DFT results

At the r2SCAN+D3(BJ) level, KRhTe2 [No. 164] shows an average electron effective mass of 0.29 m0.
According to PET-OMAD-S (machine-learned potential), ordered Zr2Se0.5S0.5 [No. 12] has a ΔE_f of -1.05 eV per atom.
According to r2SCAN, Ga3Al5PAs7 [Pm] has a ΔE_f of -0.58 eV per atom.
According to HSE06, Ba3Ta2TiO9 [No. 164] (remark: doubtful: it includes the strain energy of another functional's geometry) has a ΔE_f of -3.11 eV per atom.
According to PBEsol+SOC, a (111) film of Mn3Sb (about 9 Å thick, with Ni for the outermost Mn) has a density of states within about 0.2 eV of the Fermi energy of 1.129 states/eV per atom, a largest on-site spin moment of 2.251 μ_B and a maximum absolute m_orb over all atomic sites of 0.025 μ_B.
At the DD-r2SCANH level, Na2LiTlCl6 [No. 146] shows a computed gap between the highest occupied and lowest unoccupied levels of 5.587 eV.
According to AM05, substitutional Ge on the Sb site in BaSrAgSb [No. 216] (1 of 8 replaced) (remark: doubtful: it includes the strain energy of another functional's geometry) has a ΔE_sub of 1.16 eV.
According to WC, substitutional La on the Ca site in Ca2YCu4Ge4 [No. 12] (1 of 6 replaced) has a density of states within about 0.4 eV of the Fermi energy of 0.405 states/eV per atom.
At the WC level, substitutional C on the N site (next to 1 Al and 3 Ga) in ordered Ga1.5Al0.5NP [No. 156] (1 of 8 replaced) shows a computed gap between the highest occupied and lowest unoccupied levels of 0.000 eV.
At the PBEsol level, PtCu8 [No. 139] shows a density of states within about 0.4 eV of the Fermi energy of 0.306 states/eV per atom.
At the HSE06 level, Bi substituting for Ca in CaMgSc4O8 [R3m] (1 in 4) (remark: doubtful: it includes the strain energy of another functional's geometry) shows a ΔE_sub of 7.94 eV.
At the HISS level, neutral interstitial N in ScZrP2 [No. 166] (52-site supercell) shows a density of states within about 0.4 eV of the Fermi energy of 0.251 states/eV per atom.
According to HSE06+D3(BJ), substitutional Bi on the Se site (site 3 of 3) in Hf2SnSSe5 [No. 8] (1 of 30 replaced) (remark: doubtful: it includes the strain energy of another functional's geometry) has a ΔE_sub of 2.50 eV.
According to r2SCAN, the (100) surface of Ti8Ta [I4/mmm] (8.7 Å film) has a density of states within about 0.2 eV of the Fermi energy of 1.373 states/eV per atom.
At the r2SCAN+SOC level, the RuPt(10-11) surface [No. 166] (4.7 Å slab) shows a density of states within about 0.2 eV of the Fermi energy of 1.196 states/eV per atom.
According to PBEsol, Hf2IrRhAs2 [No. 115] has a bulk modulus B_0 of 172 GPa.